Simulation summary

rev-vdW-DF2 gives a N(CH3)2 overlayer on the Si-terminated (011) face of IrSi (b < a < c axis setting) (in-plane cell area 1.57 nm²) (remark: not checked against measurements) an adlayer formation energy per adsorbate at 0.6 nm⁻², from CH4(g), NH3(g) and H2(g) of 0.75 eV, an adlayer formation energy per adsorbate at 1.3 nm⁻², from CH4(g), NH3(g) and H2(g) of 0.75 eV, an adlayer formation energy per adsorbate at 1.9 nm⁻², from CH4(g), NH3(g) and H2(g) of 0.74 eV, an adlayer formation energy per adsorbate at 2.5 nm⁻², from CH4(g), NH3(g) and H2(g) of 0.73 eV, an adlayer formation energy per adsorbate at 3.2 nm⁻², from CH4(g), NH3(g) and H2(g) of 0.75 eV and an adlayer formation energy per adsorbate at 3.8 nm⁻², from CH4(g), NH3(g) and H2(g) of 0.77 eV.